DFT results

Compound  Symmetry  Case  Theory  Result
WMoSb2Cl2  P-6m2  -  rVV10  density of states within about 0.2 eV of the Fermi level 0.906 states/eV per atom; spin polarisation near the Fermi level 19.34 %; largest spin moment on one atom 0.395 μB
PdNi₃Sn₂Si₂  #6  -  DFT-PBEsol  shortest distance from Si to its first shell of neighbours 2.255 Å; longest distance from Si to its first shell of neighbours 2.485 Å
ordered Si₀.₅Ge₀.₅  #8  biaxially strained by +1.6% in the (010) plane  MACE-MPA-0 (machine-learned potential)  lowest optical phonon at the zone centre (negative if imaginary) 101.5 cm⁻¹
Pb4SnS3Se2  I4mm  +1% uniaxial strain along [100], other dimensions held  DFT-r2SCAN  mean distance to the nearest neighbour 2.893 Å; shortest distance from Sn to its first shell of neighbours 2.739 Å; longest distance from Sn to its first shell of neighbours 3.274 Å